dangling bond on an N atom bonded to three Ga, near Si3N4/polar-Al0.25Ga0.75N interfaces, 0.9 Å into the Al0.25Ga0.75N from interface 2, the N face, (000-1), of Al0.25Ga0.75N against Si3N4, total charge 0, reaction: N-H + H′2 → N-H′ + HH′ / HISS (remark: one path at one site in one model; an end point may not be fully relaxed; not checked against measurements) / energy of the initial state relative to the neutral passivated site alone and H2 in the gas 0.81 eV
bond-breaking step that turns adsorbed HCHO into adsorbed CH2 plus oxygen adatom on N/Ti-terminated TiN(100) / r2SCAN+rVV10//rev-vdW-DF2 (remark: the same calculation in rev-vdW-DF2 missed its lab check; the barrier may be too low, as DFT didn't follow the whole path) / activation barrier from the adsorbed reactant 1.07 eV / energy of the transition state relative to the gas-phase reactant -0.59 eV
SiCl adsorbed on Mo/Si-terminated tetragonal MoSi2(110) / RPBE//rev-vdW-DF2 (remark: the same calculation in rev-vdW-DF2 missed its lab check) / formation energy (against SiH4(g), HCl(g) and H2(g)) -1.12 eV
isolated system of one neutral neon atom and one neutral technetium atom, lowest state found, referenced to the free atoms / scalar-relativistic MP2 (remark: not checked against measurements) / interaction energy (0.3 Å apart) 3283.1 eV / interaction energy (0.35 Å apart) 2242.0 eV / interaction energy (0.4 Å apart) 1597.3 eV / interaction energy (0.45 Å apart) 1172.2 eV / interaction energy (0.5 Å apart) 867.3 eV / interaction energy (0.6 Å apart) 473.1 eV
isolated system of one neutral phosphorus atom and one neutral argon atom, lowest electronic state found, positive when Ar carries the partial positive charge / scalar-relativistic r2SCAN / dipole moment (0.45 Å apart) 0.70 D / dipole moment (0.5 Å apart) 0.73 D / dipole moment (0.6 Å apart) 1.01 D / dipole moment (0.7 Å apart) 1.31 D / dipole moment (0.8 Å apart) 3.19 D / dipole moment (0.9 Å apart) 2.74 D
fcc-Cu(111) + 1 H adatom/cell, lateral cell area of 89 Å² / r2SCAN + Boltzmann transport (remark: this method missed its lab check) / diffuseness 1 - p of electron scattering (share of drift momentum lost, 0 if specular) 0.374 / added resistivity times thickness per surface of a thick film 4.36 μΩ cm nm / diffuse-scattering cross-section per defect 15.5 Å² / rise in resistivity times thickness over the clean surface's, scaled to one defect per nm² 1.81 μΩ cm nm
clean (110) surface of molybdenum, reaction GaMe3 → C3H8Ga* + H* (by C-H scission; GaMe3 = trimethylgallium) at a full inhibitor layer of (dimethylamino)trimethylsilane (bound by SiMe3(NMe2) → SiC5H14N* + ½ H2; 2.0 per nm²), supercell area of 1.54 nm² / r2SCAN+rVV10 (remark: not checked against measurements; other bonds change too; the inhibitors move aside, over an unknown barrier) / reaction energy (from the separated reactants to the adsorbed products) -2.08 eV
aqueous oxidation of the Si-Si bond of Si(OSiH3)(SiH3)(OH)-SiH3 (a cluster model of silicon with oxygen) by HO2⁻, explicit solvation by 3 extra waters, 1 molar etchant, oxidation in more than one elementary step / ωB97M-V/SMD//B3LYP-D4 (remark: this method missed its lab check) / electronic energy of the reactant complex relative to the separated reactants -76.4 kJ/mol / electronic energy of the first transition state relative to the separated reactants (Si-O forms) -57.9 kJ/mol / electronic energy of the intermediate relative to the separated reactants (adduct) -80.8 kJ/mol / electronic energy of the second transition state relative to the separated reactants (Si-O forms, Si-Si breaks, O-O breaks and H transfer) -56.1 kJ/mol / electronic energy of the product complex relative to the separated reactants -627.3 kJ/mol
Ga2O3 in the amorphous state, O atom (neighbours Ga at 1.88 Å (which has 3 O), Ga at 1.93 Å (5 O), Ga at 1.98 Å (5 O), Ga at 2.27 Å (5 O); 2.89 Å from the defect) at interstitial H (charge -1; as H on metal; nearest metals Ga at 1.5 Å, Ga at 2.9 Å, Ga at 2.9 Å, Ga at 3.0 Å and Ga at 3.0 Å) / LAK ΔSCF on r2SCAN geometries (remark: not checked against measurements; a learned potential made the glass; usually not the lowest form at this charge; includes a lasting rearrangement of the glass; without the cell's charged background, about 0.2 eV higher per unit of positive charge) / core-level O 1s binding-energy shift (relative to its element's mean in the defect-free film) 0.60 eV
pristine ruthenium (0001) substrate, surface Ru atom (bonded to H and 9 Ru, and to 2 B of the adsorbate; level with the adsorbate-free surface's top heavy atom) beside reacted B2H6 (split into B2H5 (on Ru) and H (on Ru)), adsorbed at an areal density of 0.99/nm² / r2SCAN+rVV10 (remark: other products may be lower) / bond length Ru-H 1.86 Å / shortest bond length Ru-Ru 2.61 Å / longest bond length Ru-Ru 2.80 Å / shortest bond length Ru-B (to the adsorbate) 2.15 Å / longest bond length Ru-B (to the adsorbate) 2.18 Å
single N-for-O substitution in an amorphous oxide with cation composition In:Ga:Zn = 1:3:2, fourfold O site in the pristine host, with Ga at 1.89 Å and Zn at 1.99, 1.99 and 2.00 Å / HSE06 (relaxed in HSE06) (remark: a learned potential made the glass; not checked against measurements, and a related check on crystals missed; one site in one model) / reaction energy of filling the O vacancy (negative if favourable) (from ½N2, charge 0 when empty and -1 when filled, Fermi level at the conduction band minimum) -0.06 eV / reaction energy of filling the O vacancy (negative if favourable) (from ½N2, charge +2 when empty and -1 when filled, Fermi level at the conduction band minimum) 0.29 eV
monoclinic (P21/c) ZrO2 with Al on 3.12% and Sc on 3.12% of cation sites and compensating vacancies on 1.56% of O sites, fully relaxed, single Zr30AlScO63 SQS / r2SCAN+rVV10 (remark: not checked against measurements) / Hill bulk modulus 179 GPa / Hill shear modulus 92 GPa
HfO2:Ce (Pca2₁, Ce on 18.8% of cation sites), fully relaxed, single Hf26Ce6O64 SQS / PBEsol (remark: not checked against measurements) / mean optical permittivity 5.67
acac ligand fragmentation (acac* → CH3C(O)CHC(CH2)O* + H*) on Pt(111), acac: acetylacetonate / r2SCAN+rVV10//rev-vdW-DF2 (remark: not checked against measurements) / reaction energy (each species adsorbed separately) -0.45 eV
Cl-precovered Rh(111) (2.5 Cl per nm²) with adsorbed RhCl(PF3)2, A = 1.57 nm² / r2SCAN+rVV10//rev-vdW-DF2 (remark: the same calculation in rev-vdW-DF2 missed its lab check on clean surfaces; it may split as it lands; the slab's lower magnetic state isn't used) / adsorption energy (negative if bound) -3.70 eV / change in adsorption energy from the clean surface (positive if weaker) 0.16 eV
reaction of SiH(CH3)3 with SiH4 to form CH3SiH(CH3)SiH3 and CH4 in the gas phase / r2SCAN-D4//ωB97X-D3(BJ) (remark: not checked against measurements) / activation enthalpy at 298 K (from separated reactants, singlet path) 292.5 kJ/mol